At the r2SCAN+rVV10 level, the reaction [C5H14NSi]* + AlEt3 → Et* + [C5H14NSi]AlEt2* (AlEt3 = triethylaluminium) at a full inhibitor layer of (dimethylamino)trimethylsilane (bound by SiMe3(NMe2) → SiC5H14N* + ½ H2; 2.0 per nm²) on bare W(110) (1.48 nm² cell) shows a transition-state Bader charge of the reacting W atom of -0.06 e, a transition-state Bader charge of the reacting N atom of -1.57 e, a transition-state Bader charge of the reacting Al atom of 2.36 e and a transition-state Bader charge of the reacting C atom of -0.45 e.

According to r2SCAN+rVV10, the reaction Ru(dmpd)2 → C14H21Ru* + H* (by C-H scission; Ru(dmpd)2 = bis(2,4-dimethylpentadienyl)ruthenium) on W native oxide, modeled as a-WO3 with 4.1 OH/nm² (1.46 nm² supercell) (remark: an unconfirmed saddle; one patch of a glass that a learned potential made) has a transition-state Bader charge of the reacting W atom of 2.87 e, a transition-state Bader charge of the reacting O atom of -1.00 e, a transition-state Bader charge of the reacting C atom of -0.50 e and a transition-state Bader charge of the reacting H atom of 0.41 e.